crystal	case	functional	remark	result
hydroxylated (101) surface of α-cristobalite SiO2 with 4.9 single silanol groups nm⁻²	etch step (*O)3Si(OH) + HF(g) → (*O)2SiF(OH) + *OH (HF breaking the Si-O back bond), surface area of 1.63 nm² per cell	transition-state theory on r²SCAN+rVV10	this method missed its lab check on barriers; a higher saddle may lie on the way	lg(r/s⁻¹) per free surface site at 250 °C, starting from the gas at a pressure of 1 Torr -4.1; lg(r/s⁻¹) per free surface site at 600 °C, starting from the gas at a pressure of 1 Torr -1.5; log10 of the unimolecular rate constant in s⁻¹ at 25 °C, adsorbed state to transition state -9.7; log10 of the unimolecular rate constant in s⁻¹ at 250 °C, adsorbed state to transition state -0.2; log10 of the unimolecular rate constant in s⁻¹ at 600 °C, adsorbed state to transition state 4.9
chlorine-covered silicon (001) 2×1 surface	reaction GeH2(g) + Cl* → GeH2Cl* (insertion in a surface bond) at a surface Ge atom next to Ge, A = 2.36 nm² per surface cell	transition-state theory on rev-vdW-DF2//r²SCAN+rVV10	not checked against measurements; a barrierless path may exist	log rate (base 10, s⁻¹ per free site) with the gas at 1 Torr as the initial state, at 400 °C 4.3; log rate (base 10, s⁻¹ per free site) with the gas at 1 Torr as the initial state, at 600 °C 3.7; log rate (base 10, s⁻¹ per free site) with the gas at 1 Torr as the initial state, at 800 °C 3.3; log rate (base 10, s⁻¹ per free site) with the gas at 1 Torr as the initial state, at 1000 °C 3.1
Si(110), with one F on each top Si atom	etch step (*Si)(*SiF)2SiF + MeOH(g) → (*Si)(*SiF)2Si(OCH3) + HF(g) (MeOH replacing F), 1.25 nm² cell	transition-state theory on rev-vdW-DF2//r²SCAN+rVV10	r2SCAN+rVV10 missed its lab check on barriers	log10 of the rate of passage through the TS in s⁻¹ per free site from the gas-phase reactant at 1 Torr and 25 °C -8.4; log10 of the rate of passage through the TS in s⁻¹ per free site from the gas-phase reactant at 1 Torr and 250 °C -4.3; log10 of the rate of passage through the TS in s⁻¹ per free site from the gas-phase reactant at 1 Torr and 600 °C -2.0; common logarithm of the rate coefficient in s⁻¹ for crossing the barrier from the adsorbed state at 25 °C -4.6; common logarithm of the rate coefficient in s⁻¹ for crossing the barrier from the adsorbed state at 250 °C 2.5; common logarithm of the rate coefficient in s⁻¹ for crossing the barrier from the adsorbed state at 600 °C 6.4
beta-Si3N4 (0001) surface, 6.0 NH2/nm² + 6.0 NH/nm²	reaction N-SiH2I* + NH3 → N-SiH2(NH2)* + HI (co-reactant's ligand exchange; following N-H* + SiH2I2 → N-SiH2I* + HI; the grafted Si is bonded to one NH of the surface), A = 1.50 nm² per surface cell	transition-state theory on rev-vdW-DF2//r²SCAN+rVV10	r2SCAN+rVV10 missed its lab check on barriers; the products lie above the transition state	log rate (base 10, s⁻¹ per free site) with the gas at 1 Torr as the initial state, at 100 °C -0.7; log rate (base 10, s⁻¹ per free site) with the gas at 1 Torr as the initial state, at 200 °C -0.1; log rate (base 10, s⁻¹ per free site) with the gas at 1 Torr as the initial state, at 300 °C 0.3; log rate (base 10, s⁻¹ per free site) with the gas at 1 Torr as the initial state, at 400 °C 0.6; log10 of the rate coefficient in s⁻¹ for crossing the barrier out of the adsorbed state at 100 °C 5.6; log10 of the rate coefficient in s⁻¹ for crossing the barrier out of the adsorbed state at 200 °C 6.8
H-covered Ge(111)	reaction AsH3(g) + H* → AsH2* + H2(g) (exchange with a surface group; the two bonds swap partners) at a surface Ge atom, 1.25 nm² cell	transition-state theory on HSE06-D3(BJ)//r²SCAN+rVV10	not checked against measurements	log rate (base 10, s⁻¹ per free site) with the gas at 1 Torr as the initial state, at 300 °C -10.8; log rate (base 10, s⁻¹ per free site) with the gas at 1 Torr as the initial state, at 400 °C -8.7; log rate (base 10, s⁻¹ per free site) with the gas at 1 Torr as the initial state, at 500 °C -7.1; log10 of the rate coefficient in s⁻¹ for crossing the barrier out of the adsorbed state at 300 °C -3.3; log10 of the rate coefficient in s⁻¹ for crossing the barrier out of the adsorbed state at 400 °C -1.0; log10 of the rate coefficient in s⁻¹ for crossing the barrier out of the adsorbed state at 500 °C 0.7